{"compound": "gaseous SeMe(OSiMe3)", "system": "name: methyl(trimethylsiloxo)selenium", "method": "binary-encounter-Bethe (BEB) theory on G0W0 levels//ωB97X-D3(BJ)", "remark": "this method missed its lab check", "maximum total ionisation cross section by electron impact [Å²]": 22.2}
{"compound": "gaseous MoCl4(NEtMe)", "system": "name: tetrachloro(ethylmethylamido)molybdenum", "method": "binary-encounter-Bethe (BEB) theory on G0W0 levels//ωB97X-D3(BJ)", "remark": "not checked against measurements", "maximum total ionisation cross section by electron impact [Å²]": 30.2, "energy of the electron-impact ionisation cross-section maximum [eV]": 70}